Simulation summary

DFT (PBEsol) gives monoclinic Sb$_{3}$Ga$_{3}$P$_{2}$As$_{4}$ [Cm] a formation energy of -0.06 eV/atom.